With HSE06, we obtain for Si_Ga in 3C-GaP (global-minimum configuration found for each charge state) (remark: not checked against measurements) a change in defect formation energy at -1.5% volumetric strain under hydrostatic deformation, charge state +1, Fermi level at the VBM of -27 meV, a change in defect formation energy at +1.5% volumetric strain under hydrostatic deformation, charge state +1, Fermi level at the VBM of 27 meV, a strain-induced shift in formation energy under -2% in-plane biaxial strain on (001), q = +1, EF = E_VBM of 39 meV, a strain-induced shift in formation energy under +2% in-plane biaxial strain on (001), q = +1, EF = E_VBM of 177 meV, a ΔE^f (q = +1, EF = Ev, σ ∥ [110], ε = -1%) of 50 meV and a ΔE^f (q = +1, EF = Ev, σ ∥ [110], ε = +1%) of 44 meV.